Calculated properties

Calculations on CS2O3F2 [No. 152] with r2SCAN+rVV10 yield a computed VBM–CBM gap of 3.0 eV.
Calculations on Mg2Al2S5 [No. 164] with r2SCAN+rVV10 yield an enthalpy of formation of -1.4 eV per atom.
Calculations on Zr2TcIr [Fm-3m] with r2SCAN yield a mean atomic volume of 18 A^3/atom.
Calculations on Rb2VOF5 [No. 44] with r2SCAN+U yield a mean atomic volume of 22 A^3/atom.